According to DD-PBE0, interstitial H in amorphous InGaZnO4 (168-atom sample no. 8, Fermi level at the conduction band minimum, against ½H2) (remark: a learned potential made the glass; not checked against measurements) has a formation energy E^f[X^q] of the lowest-energy site, q = +1 of -0.64 eV, a minimum E_form over sites (q = -1, non-hydride structures omitted at q = -1) of 0.41 eV and a lowest formation energy over all sites for a hydroxyl next to two trapped electrons at charge -1 of -0.09 eV.
At the HISS level, H interstitial in 3:2:1 (In:Ga:Zn) amorphous In-Ga-Zn oxide (EF at CBM, ½H2 as reference state, 174-atom structure no. 2) (remark: a learned potential made the glass; not checked against measurements) shows a formation energy E^f[X^q] of the lowest-energy site, q = +1 of -0.70 eV and a minimum E_form over sites (q = -1, non-hydride structures omitted at q = -1) of 0.43 eV.